Calculated properties

| Formula | Symmetry | Functional | Result |
|---|---|---|---|
| GaAlSb2 | P-4m2 | PBEsol | isotropic shear modulus μ (Hill approximation) 30.12 GPa; Young's modulus (Voigt–Reuss–Hill average) 75.96 GPa; second-order elastic constant C11 98.74 GPa; second-order elastic constant C12 21.49 GPa; second-order elastic constant C13 38.94 GPa |
| V2SeP | P-6m2 | PET-OMat-S (machine-learned potential) | isotropic shear modulus μ (Hill approximation) 91.64 GPa; Young's modulus (Voigt–Reuss–Hill average) 224.5 GPa; second-order elastic constant C11 201.2 GPa; second-order elastic constant C12 68.52 GPa; second-order elastic constant C13 113.9 GPa; second-order elastic constant C33 264.7 GPa |